DFT results

Crystal  Space group  Functional  Average DOS within approximately ±0.4 eV of the Fermi level [states/eV per atom]
ordered NbSe$_{0.25}$Te$_{1.75}$  Pm  r²SCAN+rVV10  0.497